DFT results

Compound, Case, Theory, Remark, Initial-state In 1s binding-energy shift (relative to its element's mean in the defect-free film) [eV], Initial-state In 1s binding-energy shift (relative to the same atom without the defect) [eV]
amorphous In-Ga-Zn oxide (In:Ga:Zn = 10:1:1), "In atom (bonded to 6 O; 3.84 Å from the defect) at an O vacancy holding one H (charge -1; as H on metal; the missing O was bonded to 3 In; nearest metals Ga at 1.6 Å, In at 2.1 Å, In at 2.1 Å, In at 2.2 Å and In at 3.9 Å)", DFT-r2SCAN, "not checked against measurements; a learned potential made the glass; it may ionize in a larger cell; metals trap two of the electrons, and in HSE06 such forms are almost never as stable as charge +1; without the cell's charged background, about 0.2 eV higher per unit of positive charge; with the core hole its sign may differ", -0.04, -0.06
a-InGaZnO (In:Ga:Zn = 2:3:1), "In atom (bonded to 5 O; 2.86 Å from the defect) at interstitial H (charge +1; as a hydroxyl; nearest metals In at 2.7 Å, In at 2.8 Å, In at 2.9 Å, In at 2.9 Å and In at 3.0 Å)", DFT-r2SCAN, "not checked against measurements; a learned potential made the glass; without the cell's charged background, about 0.2 eV higher per unit of positive charge; with the core hole its sign may differ", 0.01, 0.04
a-InGaZnO (In:Ga:Zn = 3:1:2), "In atom (bonded to 5 O; to 6 O without the defect; 2.39 Å from the defect) at an O vacancy holding one H (charge +1; as H on metal; the missing O was bonded to 4 In; nearest metals In at 2.0 Å, In at 2.3 Å, In at 2.4 Å, In at 2.4 Å and In at 3.4 Å)", DFT-r2SCAN, "not checked against measurements; a learned potential made the glass; the structure isn't a minimum in HSE06; includes a lasting rearrangement of the glass; without the cell's charged background, about 0.2 eV higher per unit of positive charge; with the core hole its sign may differ", 0.56, 0.23
amorphous InGaZnO4 of low density (4.75 g/cm³), "In atom (bonded to 5 O and 1 H; to 6 O without the defect; 1.84 Å from the defect) at an O vacancy holding one H (charge -1; as H on metal; the missing O was bonded to 2 In and 1 Zn; nearest metals Zn at 1.8 Å, In at 2.3 Å, In at 2.3 Å, Ga at 3.2 Å and Ga at 3.7 Å)", DFT-r2SCAN, "not checked against measurements; a learned potential made the glass; metals trap two of the electrons, and in HSE06 such forms are almost never as stable as charge +1; without the cell's charged background, about 0.2 eV higher per unit of positive charge; with the core hole its sign may differ", -0.23, 0.04
a-InGaZnO (In:Ga:Zn = 4:2:3), "In atom (bonded to 5 O and 1 H; to 6 O without the defect; 1.90 Å from the defect) at an O vacancy holding one H (charge +1; as H on metal; the missing O was bonded to 3 In and 1 Zn; nearest metals In at 2.1 Å, In at 2.3 Å, Zn at 2.4 Å, In at 2.7 Å and Zn at 3.1 Å)", DFT-r2SCAN, "not checked against measurements; a learned potential made the glass; without the cell's charged background, about 0.2 eV higher per unit of positive charge; with the core hole its sign may differ", -0.08, 0.47
In-Zn-O in the amorphous phase (In:Zn at. ratio 2:1), "In atom (bonded to 4 O; to 5 O without the defect; 2.13 Å from the defect) at an O vacancy (charge 0; the missing O was bonded to 3 In; nearest metals In at 1.4 Å, In at 2.1 Å, In at 2.4 Å, In at 3.3 Å and In at 3.3 Å)", DFT-r2SCAN, not checked against measurements; a learned potential made the glass; with the core hole its sign may differ, 0.39, 0.50
a-InGaZnO (In:Ga:Zn = 4:1:1), "In atom (bonded to 5 O; to 4 O without the defect; 3.71 Å from the defect) at an O vacancy holding two H (charge 0; as two H on metals; the missing O was bonded to 4 In; nearest metals In at 2.2 Å, In at 2.2 Å, In at 2.2 Å, In at 2.3 Å and In at 3.7 Å)", DFT-r2SCAN, not checked against measurements; a learned potential made the glass; includes a lasting rearrangement of the glass; with the core hole its sign may differ, -0.10, -0.05
a-InGaZnO (In:Ga:Zn = 3:2:1), "In atom (bonded to 6 O; 3.36 Å from the defect) at interstitial H (charge -1; as a hydroxyl; nearest metals Zn at 2.3 Å, In at 2.5 Å, Ga at 2.6 Å, In at 2.8 Å and In at 3.4 Å)", DFT-r2SCAN, "not checked against measurements; a learned potential made the glass; it may ionize in a larger cell; metals trap two of the electrons, and in HSE06 such forms are almost never as stable as charge +1; without the cell's charged background, about 0.2 eV higher per unit of positive charge; with the core hole its sign may differ", -0.41, 0.06
a-InGaZnO (In:Ga:Zn = 5:1:3), "In atom (bonded to 5 O; to 6 O without the defect; 3.45 Å from the defect) at interstitial H (charge +1; as a hydroxyl; nearest metals Zn at 2.3 Å, Zn at 2.6 Å, In at 2.6 Å, In at 2.6 Å and Ga at 2.8 Å)", DFT-r2SCAN, "not checked against measurements; a learned potential made the glass; without the cell's charged background, about 0.2 eV higher per unit of positive charge; with the core hole its sign may differ", 0.28, -0.04
amorphous In-Ga-Zn oxide (In:Ga:Zn = 1:1:4), "In atom (bonded to 5 O; 2.48 Å from the defect) at an O vacancy holding two H (charge 0; as two H on metals; the missing O was bonded to 4 Zn; nearest metals Zn at 1.9 Å, Zn at 2.0 Å, Zn at 2.1 Å, Zn at 2.1 Å and Zn at 3.7 Å)", DFT-r2SCAN, not checked against measurements; a learned potential made the glass; includes a lasting rearrangement of the glass; with the core hole its sign may differ, -0.01, -0.13
a-InGaZnO (In:Ga:Zn = 2:1:1), "In atom (bonded to 5 O; 2.97 Å from the defect) at an O vacancy holding two H (charge 0; as two H on metals; the missing O was bonded to 2 Ga and 1 Zn; nearest metals Ga at 1.9 Å, Zn at 1.9 Å, Ga at 2.2 Å, Ga at 2.8 Å and In at 3.6 Å)", DFT-r2SCAN, not checked against measurements; a learned potential made the glass; includes a lasting rearrangement of the glass; with the core hole its sign may differ, -0.10, 0.19
amorphous In-Zn oxide (In:Zn = 5:1), "In atom (bonded to 6 O; 3.92 Å from the defect) at an O vacancy holding one H (charge -1; as H on metal; the missing O was bonded to 3 In; nearest metals In at 1.9 Å, In at 2.0 Å, In at 2.4 Å, In at 2.7 Å and Zn at 4.0 Å)", DFT-r2SCAN, "not checked against measurements; a learned potential made the glass; the structure isn't a minimum in HSE06; it may ionize in a larger cell; metals trap two of the electrons, and in HSE06 such forms are almost never as stable as charge +1; without the cell's charged background, about 0.2 eV higher per unit of positive charge; with the core hole its sign may differ", -0.33, -0.63